With r²SCAN, we obtain for NiZr6N4 (Cmcm) an avg. Bader charge (Ni) of -2.11 e, an avg. Bader charge (Zr) of 1.66 e and an avg. Bader charge (N) of -1.96 e.
Calculations on MgPd2Al9 (I4_1/amd, no. 141) with r²SCAN yield an avg. Bader charge (Mg) of 1.47 e, an avg. Bader charge (Pd) of -3.41 e and an avg. Bader charge (Al) of 0.59 e.
With r²SCAN, we obtain for BaZn6Ga12 (R-3m, no. 166) an avg. Bader charge (Ba) of 1.28 e, an avg. Bader charge (Zn) of -0.06 e and an avg. Bader charge (Ga) of -0.08 e.
With r²SCAN, we obtain for Sr4Pd2Cu (Cm) an avg. Bader charge (Sr) of 1.17 e, an avg. Bader charge (Pd) of -1.68 e and an avg. Bader charge (Cu) of -1.33 e.
With r²SCAN, we obtain for Aurivillius-phase BaBi2Ta2O9 (I4/mmm, no. 139) an avg. Bader charge (Ba) of 1.58 e, an avg. Bader charge (Bi) of 1.99 e, an avg. Bader charge (Ta) of 3.00 e and an avg. Bader charge (O) of -1.29 e.
Calculations on Ca2V2O7 (C2/m, no. 12) with r²SCAN yield an avg. Bader charge (Ca) of 1.65 e, an avg. Bader charge (V) of 2.29 e and an avg. Bader charge (O) of -1.13 e.
Calculations on Rb3MnH5 (I4/mcm, no. 140) with r²SCAN yield an avg. Bader charge (Rb) of 0.79 e, an avg. Bader charge (Mn) of 0.98 e and an avg. Bader charge (H) of -0.67 e.
Calculations on cubic perovskite SrHfO3 with r²SCAN yield an avg. Bader charge (Sr) of 1.65 e, an avg. Bader charge (Hf) of 2.69 e and an avg. Bader charge (O) of -1.44 e.
With r²SCAN, we obtain for Ag2Au3Zn3 (Immm, no. 71) an avg. Bader charge (Ag) of 0.01 e, an avg. Bader charge (Au) of -0.57 e and an avg. Bader charge (Zn) of 0.56 e.
Calculations on MoIn4 (Im-3m, no. 229) with r²SCAN yield an avg. Bader charge (Mo) of -0.09 e and an avg. Bader charge (In) of 0.02 e.
Calculations on Y6CuBr10 (P-1) with r2SCAN+rVV10 yield an avg. Bader charge (Y) of 1.76 e, an avg. Bader charge (Cu) of -2.78 e and an avg. Bader charge (Br) of -0.78 e.
With r2SCAN+rVV10, we obtain for Ba2AuInTe5 (Cmc2_1, no. 36) an avg. Bader charge (Ba) of 1.40 e, an avg. Bader charge (Au) of -0.30 e, an avg. Bader charge (In) of 0.78 e and an avg. Bader charge (Te) of -0.66 e.